First-principles data

DFT-r2SCAN gives YFeBe in Pnma (no spin) a density of 5.49 g/cm³, a cohesive energy of 3.89 eV/atom and a states at Fermi level of 1.15 per eV per atom.

r²SCAN+rVV10 gives AlMoO₃(PO₄) in R3 a formation energy of -2.52 eV per atom.